Computed values

According to ωB97M-V//ωB97X-D3(BJ), gaseous CoCp(NCMe) (name: (acetonitrile)(cyclopentadienyl)cobalt) (remark: the singlet is spin-contaminated, so the true gap may differ much; a ground state's spin is unsure) has a relative electronic energy of the singlet (triplet = 0) of 0.45 eV.